{"formula": "a-InGaZnO₄ at a low density of 5.24 g/cm³", "case": "O atom (bonded to 2 In and 1 Zn at 1.92 to 2.13 Å), pristine structure from quench run 4", "xc": "LAK on r2SCAN geometries", "remark": "such values missed their lab check; a learned potential made the glass", "¹⁷O quadrupole coupling C_Q (eQV_zz/h) [MHz]": 5.80}